ordered Ge2.5Si0.5N4 in I-4 was studied in DFT (PBEsol) (remark: doubtful), where its harmonic average of the effective mass of holes over crystal directions equals 1.447 m_e.
CdSnPbCl6 in P312 was studied in DFT (r2SCAN) (remark: doubtful), where its harmonic average of the effective mass of holes over crystal directions equals 0.908 m_e.
HfWO5 in Pmc21 (on the lattice of TiWO5) was studied in DFT (PBE) (remark: doubtful), where its harmonic average of the effective mass of holes over crystal directions equals 5.032 m_e.
Within AM05, ordered InP0.8As0.2 in Cm is found to have a harmonic average of the effective mass of holes over crystal directions of 0.094 m_e.
Within mBJ, TiSi2O6 in C2 (remark: doubtful) is found to have a harmonic average of the effective mass of holes over crystal directions of 3.663 m_e.
Cd2Ti2P3Cl3 in C2/m was studied in DFT (LDA) (remark: doubtful: the gap is so narrow that the bands may be inverted), where its harmonic average of the effective mass of holes over crystal directions equals 0.723 m_e.
Within DFT (PBEsol), ordered Na0.5Li0.5S in P3m1 (remark: doubtful: the differences between the cells may be largely numerical noise or rounding) is found to have a harmonic average of the effective mass of holes over crystal directions of 1.291 m_e.
Ca2ZrTiO6 in I4/m was studied in BLYP (remark: doubtful), where its harmonic average of the effective mass of holes over crystal directions equals 0.783 m_e.